Crystal	Symmetry	Case	Functional	Remark	Result
w-GaN with a 180° domain wall on (11-20)	-	(11-20) armchair IDB, ε_xx = ε_yy = +3% with z ∥ c	r2SCAN+rVV10	this method missed its lab check	expansion across the wall 6 pm
the reaction CH2C(O)O* + O* → CHC(O)O* + OH* on Mo(321)	-	-	harmonic transition-state theory on rev-vdW-DF2	this method missed its lab check on barriers	log10 of the forward rate constant in s⁻¹ (200 °C, per site at unit coverages) 0.7; log10 of the forward rate constant in s⁻¹ (300 °C, per site at unit coverages) 2.9; log10 of the forward rate constant in s⁻¹ (400 °C, per site at unit coverages) 4.4; log10 of the backward rate constant in s⁻¹ (300 °C, per site at unit coverages) 5.5
rutile SnO2	P42/mnm	In on Sn's site, with the pure elements as reservoirs	r2SCAN with HSE06 band edges	not checked against measurements	formation energy with Fermi level in mid gap 1.97 eV; most stable charge with Fermi level in mid gap -1 e
amorphous indium gallium zinc oxide with an atomic ratio of In:Ga:Zn = 3:1:2	-	O vacancy (charge +1; the missing O was bonded to 3 In; nearest metals In at 2.0 Å, In at 2.0 Å, In at 2.2 Å, Ga at 3.5 Å and Zn at 3.7 Å)	hybrid DFT (HSE06)	not checked against measurements; a learned potential made the glass	energy relative to the mean of the two neighbouring charge states (positive if this form is never stable) 0.73 eV
low-density a-InGaZnO4 (ρ = 5.24 g/cm³)	-	O atom (neighbours Ga at 1.81 Å (which has 3 O), Ga at 1.94 Å (5 O), In at 2.11 Å (5 O); 4.58 Å from the defect) at an O vacancy holding one H (charge 0; as H on metal; the missing O was bonded to 1 In and 2 Zn; nearest metals Zn at 1.9 Å, In at 2.4 Å, Zn at 2.9 Å, Ga at 3.1 Å and Ga at 3.4 Å)	LAK on r2SCAN geometries	a learned potential made the glass; the structure isn't a minimum in HSE06; this form is never the stable one in HSE06	net s spin on the atom (in its PAW sphere) 0.004 electrons; net p spin on the atom (in its PAW sphere) 0.056 electrons
free-standing (111) slab of polar orthorhombic (Pca21) Hf0.5Zr0.5O2 with 5 cation layers	-	polar axis c, Hf and Zr in alternate planes, in-plane lattice relaxed, with areas as cut, bare	r2SCAN+rVV10	not checked against measurements; includes the effect of the field from its faces' net charge	excess energy per surface area (mean of both faces, relative to the crystal) 1.628 J/m²; energy relative to the bulk monoclinic (P21/c) phase 499.9 meV per cation
cubic zirconium mononitride	Fm-3m	Ru at the N position	PBEsol on r2SCAN geometries	not checked against measurements	solution energy (against bulk Ru and N2) 7.36 eV
alpha-As2Te3	C2/m	interstitial C	r2SCAN+rVV10 with HSE06 band edges	a lower state may be missing; spin-orbit coupling matters here, and is left out; this method missed its lab check	transition level above valence band (+1/0) 0.60 eV; transition level below conduction band (+1/0) 0.16 eV
bare Co(0001) slab	-	Cl atom (in Cl2Si; bonded to Si; one of 2 alike) of reacted SiCl4 (split into Cl2Si (on Co) and 2 × Cl (on Co)), adsorption density 1.19 nm⁻²	RPBE ΔSCF on r2SCAN+rVV10 geometries	its lab check passed, but had no case like this; other products may be lower	core-level Cl 2p3/2 binding energy (from the Fermi level, calibrated to one measured line) 198.95 eV
tetragonal molybdenum disilicide	I4/mmm	vacancy-mediated migration of Ag, substituting for Si, as a complex with a vacant Si site	DFT (r2SCAN)	not checked against measurements; activation energies built on it missed their lab check	migration barrier (within the (001) plane) 0.74 eV; upper bound on the migration barrier (in all three dimensions) 1.72 eV; top of the highest hop in which the guest moves (above the lowest guest-vacancy pair) 0.09 eV
freestanding Ga2O3 membrane with (010) faces and 10 cation layers, taken from the β polymorph (C2/m)	-	indices for (a, b, c) = (12.2, 3.0, 5.8) Å, 3 HF(ads) per 69 Å² on each side	r2SCAN+rVV10	not checked against measurements	change from the bulk in the spacing between cation layers 1 and 2 (counted from the surface, mean of both faces) -6.7 %; change from the bulk in the spacing between cation layers 2 and 3 (counted from the surface, mean of both faces) 3.6 %; change from the bulk in the spacing between cation layers 3 and 4 (counted from the surface, mean of both faces) -1.4 %; change from the bulk in the spacing between cation layers 4 and 5 (counted from the surface, mean of both faces) 0.8 %; change from the bulk in the spacing between cation layers 5 and 6 (counted from the surface, mean of both faces) -0.8 %
amorphous HfO2 with 6.7 OH/nm²	-	reaction O-H* + Ru(EtCp)2 → O-Ru(EtCp)* + EtCpH (Ru(EtCp)2 = bis(ethylcyclopentadienyl)ruthenium) at a full inhibitor layer of (dimethylamino)trimethylsilane (bound by SiMe3(NMe2) + H* → SiC3H9* + C2H7N; 2.5 per nm²), less one molecule per cell,, 1.19 nm² periodic slab model	optB88-vdW//r2SCAN+rVV10	not checked against measurements; one patch of a glass that a learned potential made	reaction energy (from the separated reactants to the adsorbed products) 0.52 eV; reaction energy (from the separated reactants to the separated products) 1.12 eV